| crystal | symmetry | case | functional | result |
|---|---|---|---|---|
| Ga2Al2PAs3 | P3m1, No. 156 | -1% [0001] uniaxial strain | SCAN | harmonic average of the effective mass of holes over crystal directions 0.224 mₑ; E(ε) − E(0) 1.559 meV atom⁻¹; uniaxial normal stress (compression negative) -1.612 GPa |
| Sr2HfSe4 | P2_1/m, No. 11 | - | r2SCANh | calculated lowest direct bandgap 3.089 eV |